Ru(cymene)(tmm) adsorbed on Ru(0001) precovered with 7.5 NH per nm², 1.59 nm² cell, cymene: p-cymene, tmm: trimethylenemethane by rev-vdW-DF2 (remark: the layer has a lower arrangement that the search missed) → longest Ru-C bond length within the adsorbate 2.25 Å, longest C-C bond length within the adsorbate 1.54 Å